r2SCAN on HSE06 geometries run on zinc-blende GaAs (F-43m, no. 216), N_As–Vac_Ga, charge state -1, S = 1, approximately Cs symmetry finished: total spin population on the As atoms = 1.69 electrons, total spin population on the Ga atoms = 0.28 electrons, total spin population on the N atoms = 0.03 electrons
PBEsol on HSE06 geometries run on wurtzite ZnO (P63mc), As on O's site, charge +1, spin 1, about C1 symmetry finished: total spin population on the As atoms = 0.93 electrons, total spin population on the O atoms = 0.67 electrons, total spin population on the Zn atoms = 0.40 electrons
PBEsol on HSE06 geometries run on alpha-quartz SiO2 (P3221), As on Si's site next to N on O's site, charge +1, spin 1/2, about C1 symmetry finished: total spin population on the As atoms = 0.00 electrons, total spin population on the N atoms = 0.78 electrons, total spin population on the O atoms = 0.22 electrons, total spin population on the Si atoms = 0.00 electrons
PBEsol on HSE06 geometries run on 4H-SiC (P63mc, no. 186), As_Si–Vac_Si, 4H, charge state -1, S = 1, kk configuration on the Si sublattice, approx. C1 symmetry finished: total spin population on the As atoms = 0.00 electrons, total spin population on the C atoms = 1.83 electrons, total spin population on the Si atoms = 0.17 electrons